Simulation summary

Crystal  Space group  Theory  Result
AgZr2  #139  DFT (LDA)  N(E) within ~0.2 eV of E_F 0.661 states/eV per atom; mean Fermi velocity ⟨v_F⟩ 4.138 10⁵ m/s
ordered Rb0.5K0.5Au3S2  #8  DFT-PBE  shortest K–neighbor distance in the first coordination shell 3.282 Å; longest K bond length in the first coordination shell 4.041 Å